Formula  Symmetry  Functional  Remark  Electron effective mass m* [m0]
trigonal Bi4As2S3  P-3m1  DFT-LDA  -  0.08
trigonal LiIrS2  P-3m1  r2SCAN meta-GGA  doubtful  0.59
LiScC  F-43m  SCAN  -  0.79
monoclinic MgCd2BeTe4  Pm  HLE17  -  0.17
cubic KLi3O2  Pn-3m  rMGGAC  -  0.57
rhombohedral Rb3NbSe3Te  R3m  r2SCAN+D3(BJ)  -  1.22
rhombohedral Sr3In4O9  R3  BLYP  -  0.29
tetragonal Pb5SSe2Te2  I4mm  TM  -  0.28
orthorhombic Cs3RbC4N4  Fmm2  N12  -  1.09
tetragonal TiSiC2  P-4m2  r2SCAN meta-GGA  -  0.52
orthorhombic LuNbO4  Pban  TPSS  doubtful  1.46
AgMg2BO4  I-42m  HSE06 hybrid DFT  -  0.38
hexagonal BaBi  P-6m2  MVS  -  0.11
rhombohedral H6O2ICl  R3m  TM  -  0.39
tetragonal BeCu2SnTe4  I-4  HLE17  -  0.22
ZnPb3S4  C2/m  r2SCAN meta-GGA  doubtful: it relaxed to a cell whose proportions differ from the given one's by over 8%  0.24
tetragonal Cs2KRbSe2  P-4m2  PBEsol+D3(BJ)  -  0.32
cubic K2HgSe  Fm-3m  vdW-DF2  -  0.36
InGaAlAs3  C2221  r2SCAN meta-GGA  -  0.07
monoclinic Na2LiNb3O6  Cm  r2SCAN meta-GGA  doubtful  1.31
orthorhombic MgTiO3  Cmc21  vdW-DF2  doubtful  2.15
tetragonal Cs2ZnCl4  I4/mmm  r2SCAN+D3(BJ)-ATM  -  0.55
MgZn2CdTe4  Pm  r2SCAN+SOC  -  0.12
Ag4Au2TaNbSe4S4  Pmm2  DFT (PBEsol)  -  0.35
monoclinic Na2ZnGeSe4  Pc  DFT (PBEsol)  -  0.23
AlScIn2N4  Cmmm  DFT (PBEsol)  -  0.16
rhombohedral Sc3In2N5  R-3m  r2SCAN meta-GGA  -  0.64
orthorhombic Cs2La2ZnCdS6  Amm2  WC  -  0.36
rhombohedral Na2TaBiO6  R3  DFT (PBEsol)  -  0.49
triclinic GaZn2SbSO5  P1  DFT-LDA  -  0.16
trigonal BAl2P2As  P3m1  HSE06 hybrid DFT  doubtful  0.33
AgHg2BS4  I-4  DFT (PBEsol)  -  0.07